Simulation summary

orthorhombic AlCuO6Sn2 (space group Pmm2) was studied in GGA-PBEsol, where its density ρ equals 6.061 g/cm3, its mean nearest-neighbour distance equals 2.010 angstrom, its cell parameter a equals 3.054 angstrom, its b lattice parameter equals 7.704 angstrom, its unit-cell edge length c equals 4.937 angstrom and its ⟨dNN⟩ (Al site, 8-fold coordination) equals 2.221 angstrom. Within rev-vdW-DF2, monoclinic PtSe4W (space group P2/m) is found to have a density ρ of 8.915 g/cm3, a mean nearest-neighbour distance of 2.542 angstrom, a cell parameter a of 5.554 angstrom, a b lattice parameter of 3.547 angstrom, a unit-cell edge length c of 6.572 angstrom and a lattice angle β of the conventional cell of 91.79 degrees. Within GGA-PBE, MgCdGa4O8 (space group F-43m) (-1% biaxial strain in the (001) plane) is found to have a density ρ of 5.686 g/cm3, a mean nearest-neighbour distance of 2.024 angstrom, a shortest center-to-vertex distance in the Mg coordination polyhedron of 2.032 angstrom, a longest Mg–neighbour distance in the first coordination sphere of 2.032 angstrom and a lattice strain Δd/d0 of the (001) planes of 1.320 %. hexagonal CrP (space group P63/mmc) was studied in GGA-PBEsol, where its density ρ equals 4.560 g/cm3, its mean nearest-neighbour distance equals 2.254 angstrom, its cell parameter a equals 3.904 angstrom, its unit-cell edge length c equals 4.578 angstrom and its minimum Cr–neighbor distance d_min equals 2.254 angstrom. As measured, CrP (Pnma) has a density of 5.49 g/cm³ (X-ray).